First-principles data

Crystal	Case	Functional	Remark	Mean electronic polarisability at zero frequency [Å3]
gaseous MoMeF5	name: pentafluoro(methyl)molybdenum	ωB97M-V without VV10//ωB97X-D3(BJ)	not checked against measurements	9.13
gaseous RuCp	name: (cyclopentadienyl)ruthenium	ωB97M-V without VV10//ωB97X-D3(BJ)	not checked against measurements	13.5
gaseous InH3(NH3)	name: amminetrihydridoindium	ωB97M-V without VV10//ωB97X-D3(BJ)	not checked against measurements	8.30
gaseous CClBrI2	name: bromochlorodiiodomethane	ωB97M-V without VV10//ωB97X-D3(BJ)	not checked against measurements	17.2
gaseous TiF(OH)2	name: fluorodihydroxotitanium	ωB97M-V without VV10//ωB97X-D3(BJ)	not checked against measurements	6.35
gaseous Sb(vinyl)	name: vinylantimony	ωB97M-V without VV10//ωB97X-D3(BJ)	not checked against measurements	10.6
gaseous Ir(allyl)(CO)3	name: (allyl)tricarbonyliridium	ωB97M-V without VV10//ωB97X-D3(BJ)	not checked against measurements	17.4
gaseous P(tBu)	name: (tert-butyl)phosphorus	ωB97M-V without VV10//ωB97X-D3(BJ)	not checked against measurements	11.7
gaseous SiMe2(NCO)	name: (isocyanato)dimethylsilicon	ωB97M-V without VV10//ωB97X-D3(BJ)	not checked against measurements	11.8
gaseous MoPhCl5	name: pentachloro(phenyl)molybdenum	ωB97M-V without VV10//ωB97X-D3(BJ)	not checked against measurements	30.3
gaseous WF5(NHtBu)	name: (tert-butylamido)pentafluorotungsten	ωB97M-V without VV10//ωB97X-D3(BJ)	not checked against measurements	15.9
gaseous ZnMe2(py)	name: dimethyl(pyridine)zinc	ωB97M-V without VV10//ωB97X-D3(BJ)	not checked against measurements	17.5